Simulation summary

crystal & symmetry & system & method & remark & result & measured \\
\hline
In$_{2}$MnZnF$_{6}$ & No. 225 & under biaxial strain of +2% in the (110) plane & HSE06 hybrid DFT & - & atomic volume 15 Å3/atom & - \\
NaAlSeS & No. 5 & - & HSE06 hybrid DFT & - & formation energy from the elements -1.2 eV per atom & - \\
C3BrN & P21/m & at 2 GPa & DFT-LDA & - & calculated E$_{g}$^dir 2.760 eV & - \\
Ti$_{4}$NiCu & No. 123 & - & LAK & doubtful: it includes the strain energy of another functional's geometry & formation energy from the elements -0.1 eV per atom & - \\
ScCuS$_{2}$ & No. 166 & - & optB86b-vdW & - & formation energy from the elements -1.3 eV per atom & - \\
Rb$_{6}$OPo$_{2}$ & No. 164 & - & MS-B86bl & - & CBM effective mass 0.25 m_0 & - \\
AgBa2ReO6 & Fm-3m & - & vdW-DF-cx & - & lowest zone-centre optic mode frequency (negative when imaginary) -145.3 cm⁻¹ & - \\
VZrCrRu & P4mm & on the lattice of TaZrCrRu & r2SCAN meta-GGA & doubtful; without LO-TO splitting & ω$_{max}$(Γ) 241 cm⁻¹ & - \\
Cu2Sb-type manganese aluminum germanide & - & under biaxial strain of -1% in the (110) plane & r2SCAN meta-GGA & - & lattice parameter a 3.848 Å; unit cell dimension c 5.918 Å; ρ 5.859 g cm⁻³; mean nearest-neighbour distance 2.501 Å; min. Al–1NN distance 2.479 Å; maximum distance from Al to its first-shell neighbors 2.742 Å & unstrained MnAlGe (Cu2Sb type, P4/nmm): a = 3.914, c = 5.933 Å; unstrained MnAlGe (tetragonal, P4/nmm): density 5.65 g/cm³ \\
HfTiAu2 & P4mm & - & DFT (PBEsol) & - & lowest zone-centre optic mode frequency (negative when imaginary) 100.1 cm⁻¹; 300 K lattice-scattering resistivity in the basal plane 14.36 μΩ·cm; e-ph resistivity at 300 K (I ∥ c) 25.59 μΩ·cm; λ$_{ep}$ 0.235; electron MFP at 300 K 8.913 nm & - \\
AgGeSiAsP$_{2}$ & No. 1 & - & SevenNet-0 (machine-learned potential) & doubtful: it relaxed to a cell whose proportions differ from the given one's by over 8% & atomic volume 22 Å3/atom & - \\
CaMg$_{2}$Ag$_{2}$ & No. 139 & under biaxial strain of +1% in the (100) plane & r2SCAN meta-GGA & doubtful: the k-mesh, or the interpolation on it, may be too coarse; without LO-TO splitting & ω$_{max}$(Γ) 277 cm⁻¹ & - \\
FrCs$_{3}$Cl$_{4}$ & No. 65 & - & DFT (PBEsol) & - & bulk modulus B$_{0}$ 15 GPa & - \\
HfTiBS & P-3m1 & - & RPA@r2SCAN & - & formation energy from the elements -1.2 eV per atom & - \\
Ta$_{2}$CO & No. 156 & - & DFT-LDA & - & formation energy from the elements -1.0 eV per atom & - \\
ZrTiN2 & P4/mmm & - & r2SCAN meta-GGA & - & resistivity ρ at 300 K 26 μΩ·cm & - \\